[DFT-r2SCAN] Fe5GeNi6, film with its surfaces parallel to the (001) planes, about 10 Å thick (on the ordered crystal's own axes), with Cr for the outermost Fe: workfunction = 4.35 eV
[optB88-vdW] Cu2HfS3 [P21/m], (0 1 0)-oriented surface, 7.3 Å film (remark: doubtful: it includes the strain energy of another functional's geometry): surface energy = 0.63 J/m^2
[DFT (LDA)] CdPb4S5 [Immm], neutral vacant lead site (site 2 of 2), 30-atom cell, from the pure elements (remark: doubtful: it includes the strain energy of another functional's geometry): formation energy = 2.56 eV
[DFT-PBEsol] ordered Sn0.75Si0.25O2 [P3m1]: calculated electronic band gap = 1.88 eV
[HSE12] ordered Ba0.5Sr0.25Ca0.25 [F-43m], cadmium substitutional on calcium, 1 in 8: DOS within ~0.4 eV of EF = 1.101 states/eV per atom
[SOGGA] B2 RuV [Pm-3m], molybdenum substitutional on ruthenium, 1 in 16: substitution energy E_sub = -0.55 eV
[MACE-MPA-0 (machine-learned potential)] Pt2Al3 [P-3m1], Ir substituting for Al (11-fold site), 1 in 27: substitution energy E_sub = 1.92 eV
[BEEF-vdW] HfZrB4 [P6/mmm]: DOS within ~0.2 eV of EF = 0.110 states/eV per atom
[r2SCAN+D3(BJ)+SOC] CuGe2P3 [Cc], neutral germanium-on-phosphorus antisite (site 2 of 3), 36-atom cell, from the pure elements (remark: doubtful: it includes the strain energy of another functional's geometry): formation energy = 0.63 eV
[DFT-r2SCAN] CrPtPdNi [F222], Mn substituting for Cr, 1 in 8 (remark: doubtful): DOS within ~0.4 eV of EF = 0.907 states/eV per atom, spin polarization P close to the Fermi level = -1.36 %, total magnetic moment per cell = 1.058 Bohr magnetons, highest spin magnetic moment among all atomic sites = 3.903 Bohr magnetons
[DFT-r2SCAN] ordered Sn0.5Ge0.5C4 [Cm]: volumetric mass density = 5.588 g cm⁻³, mean nearest-neighbour distance = 1.652 Å, unit-cell edge length a = 14.89 Å, b-axis lattice constant = 2.846 Å, unit-cell edge length c = 4.184 Å, angle β between the conventional lattice vectors a and c = 105.6 °
[optB88-vdW] AsBi5Pd6Sb2 [P1], far pair: DOS within ~0.4 eV of EF = 0.467 states/eV per atom
[DFT-PBEsol] Mo2Ta3 [I4/mmm], (1 1 0)-oriented surface, 9.1 Å film: surface energy = 2.85 J/m^2
[DFT-r2SCAN] Cd2HgO3 [R-3m], thallium substitutional on cadmium, 1 in 8: substitution energy E_sub = 1.28 eV
[mBEEF] V3Ru [Cmcm]: DOS within ~0.4 eV of EF = 0.657 states/eV per atom
[DFT-HSE06] AuPdRhZr [Pmmm], cobalt substitutional on palladium, 1 in 8: DOS within ~0.4 eV of EF = 0.069 states/eV per atom
[DFT-r2SCAN] SeZr3, film with its surfaces parallel to the (110) planes, about 8 Å thick: DOS within ~0.2 eV of EF = 0.949 states/eV per atom
[DFT-r2SCAN] Al7Ba2Ge [P-4m2], neutral vacant aluminum site (site 4 of 5), 40-atom cell: DOS within ~0.4 eV of EF = 0.297 states/eV per atom
[TASK] scheelite-type zirconium germanate, (1 0 1)-oriented surface, 8.8 Å film: calculated smallest valence-to-conduction band gap at the same k-point = 4.756 eV
[DFT-r2SCAN] ZrFe4Si2 [P42/mnm], (001) surface, 5.5 Å film: DOS within ~0.2 eV of EF = 0.702 states/eV per atom, spin polarization P close to the Fermi level = -12.65 %, highest spin magnetic moment among all atomic sites = 2.839 Bohr magnetons
[DFT-HSE06] zirconium vanadate [Pa-3]: calculated largest spacing between adjacent energy levels near the Fermi level = 4.050 eV, calculated E_gap (HOMO-LUMO) = 4.050 eV; vs measured: optical gap = 2.05 eV (ceramic, 298 K, UV-vis absorption)
[DFT-r2SCAN] Se3Sn2Sr [P-3m1], (10-10)-oriented surface, 7.4 Å film: ionization potential (IP) = 4.99 eV
[DFT-r2SCAN] GeSbTe [Pnna]: mh* (harmonic average over directions) = 0.701 m_0
[DFT-r2SCAN] Co4Ir2Ni [Imm2]: net spin moment = 1.44 μ_B/atom